Computed values

crystal	symmetry	case	theory	remark	result
spinel CdGa2O4	-	substitutional nitrogen on the oxygen site (N_O), dopant: N, 12.5%	PBEsol	-	net spin moment of the cell 1 μB; largest spin moment on one atom 0.403 μB
KBBF (KBe2BO3F2)	R32	neutral B vacancy, 36-atom cell	PBEsol	-	net spin moment of the cell 3 μB; largest spin moment on one atom 0.796 μB
Si2CO6	C2, monoclinic	substitutional boron on the carbon site (B_C), dopant: B, 25%	PBEsol+D3(BJ)	-	net spin moment of the cell 0.972 μB; largest spin moment on one atom 0.211 μB
indium aluminum oxide InAlO3	R3m, rhombohedral	neutral vacancy on the aluminum sublattice (V_Al), supercell size: 35 atoms	r2SCAN	-	net spin moment of the cell 3 μB; largest spin moment on one atom 0.583 μB
calcium manganese oxide Ca3MnO4	C2/m, monoclinic	substitutional scandium on the calcium site (Sc_Ca) (site 1 of 2), +0.5% biaxial strain in the (010) plane (cubic {110}), 8.33% Sc substitution	PBE	-	net spin moment of the cell 19 μB; largest spin moment on one atom 4.318 μB
cesium iron sulfide CsFeS2	Imm2, orthorhombic	substitutional nitrogen on the sulfur site (N_S) (6-fold site), 1/16 substitution	PBE	-	net spin moment of the cell 1 μB; largest spin moment on one atom 2.735 μB
GaAlBAs3	P3m1, trigonal	neutral vacancy on the gallium sublattice (V_Ga), supercell size: 24 atoms	r2SCAN	doubtful	net spin moment of the cell 0.940 μB
Al5P4As	I-4	neutral Al-on-As antisite, 40-atom cell	r2SCAN	-	net spin moment of the cell 1.999 μB; largest spin moment on one atom 0.182 μB
CsKMnH6	F-43m	neutral Cs vacancy, 36-atom cell	PBE	-	net spin moment of the cell 12.97 μB; largest spin moment on one atom 2.301 μB
Zn2SiGeAs4	I-4	Fe substituting for Ge, 1 in 4	r2SCAN	-	net spin moment of the cell 4 μB; largest spin moment on one atom 3.313 μB
Ga3AlP3Sb	P3m1, trigonal	substitutional zinc on the gallium site (Zn_Ga) (site 1 of 3), 1/12 substitution	PBE	doubtful	net spin moment of the cell 0.366 μB; largest spin moment on one atom 0.035 μB
In7P5As2	R3m	Sn substituting for P (site 5 of 5), 6.67% Sn	PBE	doubtful	net spin moment of the cell 0.415 μB; largest spin moment on one atom 0.051 μB
BiSb3Se3Te3	Cm	neutral Sb-on-Se antisite (next to 3 Sb), 30-atom cell	r²SCAN+D4	doubtful	net spin moment of the cell 0.287 μB; largest spin moment on one atom 0.027 μB
alpha-Ge3N4	-	neutral vacancy on the nitrogen sublattice (V_N) (site 2 of 4), supercell size: 28 atoms	r²SCAN+rVV10	-	net spin moment of the cell 1 μB; largest spin moment on one atom 0.051 μB
LiC	Immm	N substituting for C, under -1.5% of biaxial strain in the (100) plane, 1 in 16	mBJ	doubtful	net spin moment of the cell 0.185 μB; largest spin moment on one atom 0.024 μB
LaCoO3	R-3c	Ni substituting for Co, 1 in 8	PBEsol	-	net spin moment of the cell 8.232 μB; largest spin moment on one atom 1.050 μB
In3As2Sb	I-4m2	Sn substituting for Sb, 1 in 5	r2SCAN	doubtful	net spin moment of the cell 0.248 μB; largest spin moment on one atom 0.042 μB
willemite-II Si3N4	I-43d	O substituting for N, 1 in 16	AM05	doubtful	net spin moment of the cell 0.291 μB; largest spin moment on one atom 0.014 μB
indium gallium aluminum nitride InGaAlN3	P3m1, trigonal	neutral vacancy on the aluminum sublattice (V_Al) (site 2 of 2), supercell size: 36 atoms	PBE	doubtful: the moment doesn't fit the electron count, so bands are partly filled on this k-mesh	net spin moment of the cell 2.5 μB; largest spin moment on one atom 0.589 μB
A-type Y2O3	-	neutral interstitial hydrogen atom (H_i), supercell size: 30 atoms	r2SCAN	-	net spin moment of the cell 1 μB; largest spin moment on one atom 0.201 μB
NaBiF6	Fm-3m	neutral Na vacancy, 32-atom cell	r2SCAN	doubtful	net spin moment of the cell 1 μB
ordered W0.5Mo0.5O3	P21/m, monoclinic	substitutional nitrogen on the oxygen site (N_O) (site 6 of 6), dopant: N, 8.33%	rev-vdW-DF2	-	net spin moment of the cell 0.999 μB; largest spin moment on one atom 0.551 μB
matlockite-type BaFBr	P4/nmm	Te substituting for Br, 12.5% Te	PBEsol	-	net spin moment of the cell 0.999 μB; largest spin moment on one atom 0.388 μB
ScAlO3	R3c	neutral Al vacancy, 40-atom cell	PBEsol	-	net spin moment of the cell 2.999 μB; largest spin moment on one atom 0.344 μB
ordered Hf0.25Zr0.75O2	Pmm2, orthorhombic	substitutional niobium on the zirconium site (Nb_Zr) (site 2 of 2), 1/12 substitution	PBE	-	net spin moment of the cell 1 μB
GeSb2SeTe3	-	neutral vacancy on the germanium sublattice (V_Ge) in a sheet, supercell size: 28 atoms	r2SCAN	doubtful: the moment doesn't fit the electron count, so bands are partly filled on this k-mesh	net spin moment of the cell 1.524 μB; largest spin moment on one atom 0.271 μB
ordered Ge0.5Si0.5O2	Pmn21, orthorhombic	neutral vacancy on the germanium sublattice (V_Ge), supercell size: 48 atoms	optB88-vdW	doubtful: the moment doesn't fit the electron count, so bands are partly filled on this k-mesh	net spin moment of the cell 2.828 μB; largest spin moment on one atom 0.416 μB
magnesium zinc telluride MgZn2Te3	Pmm2, orthorhombic	neutral vacancy on the magnesium sublattice (V_Mg), supercell size: 24 atoms	PBE+D3(BJ)	doubtful: the moment doesn't fit the electron count, so bands are partly filled on this k-mesh	net spin moment of the cell 0.588 μB; largest spin moment on one atom 0.171 μB
lutetium scandium nitride LuSc2N3	C2/m, monoclinic	substitutional barium on the lutetium site (Ba_Lu), 1/5 substitution	PBE	doubtful: the moment doesn't fit the electron count, so bands are partly filled on this k-mesh	net spin moment of the cell 0.778 μB; largest spin moment on one atom 0.174 μB
cadmium oxide CdO	Fm-3m, cubic	substitutional chromium on the cadmium site (Cr_Cd), dopant: Cr, 12.5%	AM05	doubtful: the moment doesn't fit the electron count, so bands are partly filled on this k-mesh	net spin moment of the cell 3.583 μB; largest spin moment on one atom 3.024 μB
orthorhombic ordered In$_{0.25}$Sc$_{0.75}$N	Pmm2	mercury substitutional on scandium (site 3 of 3), 1-in-12 substitution, +2% biaxial epitaxial strain on (001), i.e. {10-10} referred to the hexagonal parent cell	PBEsol	doubtful: the moment doesn't fit the electron count, so bands are partly filled on this k-mesh	net spin moment of the cell 0.689 μB; largest spin moment on one atom 0.126 μB
ordered Zr0.5Ti0.5O2	C2/m, monoclinic	substitutional niobium on the titanium site (Nb_Ti), 1/6 substitution	PBEsol	-	net spin moment of the cell 0.999 μB; largest spin moment on one atom 0.135 μB